Computed values

an O vacancy in amorphous In-Ti oxide (In:Ti = 5:1), 19 sampled sites that can trap electrons, Fermi level at the conduction band minimum by DFT-r2SCAN (remark: a learned potential made the glass; not checked against measurements; single trapped electrons weren't searched, and may be lower in hybrids) => fraction of sites for which q = +2 is the stable charge state 95 %, fraction of sites for which q = 0 is the stable charge state 5 %
near-interface Ge dangling-bond defect backed by one Ge and two Si at SiO2 on relaxed Si0.5Ge0.5(001), 0.5 Å into the Si0.5Ge0.5 from interface 2, total charge 0, reaction: Ge• + H2O → Ge-OH + H by HISS + transition-state theory with a kT/h prefactor (remark: one path at one site in one model; the released atom ends up bonded, not free; not checked against measurements) => log10 of the zero-point-energy-corrected forward reaction frequency in Hz (s⁻¹) at 125 °C -2.3, log10 of the zero-point-energy-corrected forward reaction frequency in Hz (s⁻¹) at 400 °C 4.1, log10(k_rev/s⁻¹) with zero-point energy correction at 125 °C 0.3, log10(k_rev/s⁻¹) with zero-point energy correction at 400 °C 5.7
Sn at the Σ5 (001) twist grain boundary in fcc Rh, one solute atom per 0.72 nm² by DFT-r2SCAN (remark: only its sign was checked against measurements) => Δ(2γ_int) per solute atom in the Rice-Wang model, solute at its most stable site on either fracture surface (negative = embrittling) -0.95 eV, solute-induced change in work of separation, with the solute at its most stable site on either fracture surface -0.21 J m-2
reaction H2O* + F* → HF* + OH* on Ir(211) precovered with 12.8 F per nm², lateral cell area: 1.09 nm² by RPBE//rev-vdW-DF2 (remark: the layer rearranges into a higher form than its reference, and a lower one may exist; the top lies below the separated reactants or products) => energy barrier measured from the isolated adsorbed reactants 1.03 eV
monoclinic P21/c Hf0.5Zr0.5O2 with 18.8% cation-site Eu doping and 4.69% of O sites vacant for charge compensation, cell and ions relaxed to zero stress, single Hf13Zr13Eu6O61 SQS cell by HSE06 on r2SCAN+rVV10 geometries (remark: not checked against measurements; 4f levels left out) => computed E_gap (counting any defect levels) 5.28 eV
SiF4* on CsCl-structured RuSi(110), Ru/Si-terminated, precovered with 3.1 Cl nm⁻², lateral cell area: 0.97 nm² by r2SCAN+rVV10//rev-vdW-DF2 (remark: the same calculation in rev-vdW-DF2 missed its lab check on clean surfaces) => adsorption energy E_ads (negative = bound) -0.32 eV, change in E_ads with respect to the pristine surface (positive = less strongly bound) -0.05 eV
hexagonal titanium carbosilicide in P6_3/mmc, vanadium hopping between interstitial positions by optB86b-vdW on r2SCAN geometries => magnetic moment of V at the transition state 0 μB
cubic aluminium arsenide in F-43m, perfect 0° (screw) dislocation, Burgers vector 1/2⟨110⟩, line along ⟨110⟩, core structure: glide set, reconstructed with a double period, dipole array with cores 20 Å apart by DFT-r2SCAN (remark: not checked against measurements) => core energy for a core radius of one Burgers vector 0.474 eV/Å, line energy of the dislocation, sum of core energy and elastic strain energy 0.841 eV/Å, pre-logarithmic factor of the dislocation elastic energy 0.336 eV/Å, excess volume per unit length of dislocation line 2.2 Å³/Å